SnNi$_2$La$_2$SiN$_2$ (#99)
functional: AM05
cell volume per atom: 16.3 Å³ per atom

LiYbSe2 (R-3m)
functional: HSE06
remark: without LO-TO splitting
maximum zone-center phonon frequency (no LO-TO splitting): 252 cm^-1